Simulation summary

1. IrRh2Zn (Cmmm): LDA D(E) averaged from about 0.2 eV below to about 0.2 eV above EF 0.870 states/eV per atom, average Fermi velocity 4.399 10⁵ m/s
2. AuLi (P2_13): r2SCAN+SOC D(E) averaged from about 0.2 eV below to about 0.2 eV above EF 0.235 states/eV per atom
3. NbAuAl2 (P4/mmm), -1% biaxial strain in the (100) plane: r2SCAN+SOC D(E) averaged from about 0.2 eV below to about 0.2 eV above EF 0.322 states/eV per atom, average Fermi velocity 4.918 10⁵ m/s, strain energy 2.406 meV per atom, direction-averaged in-plane stress σip (positive for tension) -2.433 GPa
4. MgAu2ZnSn (P3m1): HSE06 (remark: doubtful) D(E) averaged from about 0.2 eV below to about 0.2 eV above EF 0.191 states/eV per atom
5. B2 ScZn (Pm-3m): LDA D(E) averaged from about 0.2 eV below to about 0.2 eV above EF 1.002 states/eV per atom, average Fermi velocity 3.173 10⁵ m/s, G_Hill 49.05 GPa, E_Hill 124.9 GPa, C11 125.6 GPa, C12 75.03 GPa
6. HfPd2Cu (P4/mmm): LDA D(E) averaged from about 0.2 eV below to about 0.2 eV above EF 0.907 states/eV per atom, average Fermi velocity 2.592 10⁵ m/s
7. Ti2Se (P63/mmc): LDA D(E) averaged from about 0.2 eV below to about 0.2 eV above EF 0.607 states/eV per atom
8. D023 Pd3In, biaxial ε∥ = +1%, (100) plane: HSE06 D(E) averaged from about 0.2 eV below to about 0.2 eV above EF 0.140 states/eV per atom, strain energy 1.908 meV per atom, direction-averaged in-plane stress σip (positive for tension) 1.813 GPa
9. SrNiCuGa (R3m): r²SCAN D(E) averaged from about 0.2 eV below to about 0.2 eV above EF 0.508 states/eV per atom, average Fermi velocity 5.766 10⁵ m/s
10. Hf2PdSi2 (Immm): r²SCAN D(E) averaged from about 0.2 eV below to about 0.2 eV above EF 0.492 states/eV per atom
11. Zr2Au3 (P4/nmm): r²SCAN D(E) averaged from about 0.2 eV below to about 0.2 eV above EF 0.423 states/eV per atom
12. Mo4Cu3Pt (Cmm2), lattice parameters set to Mo4Ir3Pt values: LDA D(E) averaged from about 0.2 eV below to about 0.2 eV above EF 0.695 states/eV per atom
13. Ti2VWN2 (P4mm): r²SCAN D(E) averaged from about 0.2 eV below to about 0.2 eV above EF 0.603 states/eV per atom, direction-averaged Drude plasma frequency 4.421 eV, free-carrier plasma energy in the ab plane 5.263 eV, Drude plasma energy ħω_p along the c axis 1.797 eV, direction-averaged ρλ 10.38 10⁻¹⁶ Ω m², bulk resistivity × MFP, basal plane 7.635 10⁻¹⁶ Ω m²
14. Ti2NiAg (P4mm): v2-sregTM D(E) averaged from about 0.2 eV below to about 0.2 eV above EF 0.611 states/eV per atom, average Fermi velocity 3.322 10⁵ m/s
15. Pd2Co3In3 (P-62m): PBEsol+SOC D(E) averaged from about 0.2 eV below to about 0.2 eV above EF 1.150 states/eV per atom, largest local spin magnetic moment μ_spin 1.413 Bohr magnetons, maximum absolute m_orb over all atomic sites 0.093 Bohr magnetons
16. Ti2PtAu (P4/mmm), lattice parameters set to Ti2PtPd values: MS-PBEl D(E) averaged from about 0.2 eV below to about 0.2 eV above EF 0.811 states/eV per atom, average Fermi velocity 4.281 10⁵ m/s, spin polarisation near the Fermi level 12.65 %, largest local spin magnetic moment μ_spin 0.623 Bohr magnetons
17. LiPtIn2 (Fm-3m): MS2 D(E) averaged from about 0.2 eV below to about 0.2 eV above EF 0.229 states/eV per atom, average Fermi velocity 11.76 10⁵ m/s
18. Sn2SSeTe2 (P3m1), biaxial ε∥ = +2%, (0001) plane: LDA D(E) averaged from about 0.2 eV below to about 0.2 eV above EF 0.315 states/eV per atom
19. K2CrO2 (P-3m1): r2SCAN+rVV10 D(E) averaged from about 0.2 eV below to about 0.2 eV above EF 0.155 states/eV per atom, spin polarisation near the Fermi level 0.91 %, largest local spin magnetic moment μ_spin 2.668 Bohr magnetons
20. Y3Zn2Si (P4/mmm), lattice parameters set to Y3Zn2Ga values: PBEsol D(E) averaged from about 0.2 eV below to about 0.2 eV above EF 0.680 states/eV per atom
21. LaScPt2Zn (I-4m2), +1.5% biaxial strain in the (001) plane: HSEsol D(E) averaged from about 0.2 eV below to about 0.2 eV above EF 0.520 states/eV per atom, strain energy 4.110 meV per atom, direction-averaged in-plane stress σip (positive for tension) 1.976 GPa
22. HgRhNiIn (F-43m): r²SCAN D(E) averaged from about 0.2 eV below to about 0.2 eV above EF 0.611 states/eV per atom, average Fermi velocity 4.678 10⁵ m/s
23. Fe2Co2Al (R-3m): PBEsol+SOC D(E) averaged from about 0.2 eV below to about 0.2 eV above EF 0.543 states/eV per atom, largest local spin magnetic moment μ_spin 2.505 Bohr magnetons, maximum absolute m_orb over all atomic sites 0.057 Bohr magnetons
24. ScCuSi (P6_3/mmc), biaxial ε∥ = +0.8%, (0001) plane: LDA D(E) averaged from about 0.2 eV below to about 0.2 eV above EF 0.485 states/eV per atom, strain energy 1.602 meV per atom, direction-averaged in-plane stress σip (positive for tension) 2.212 GPa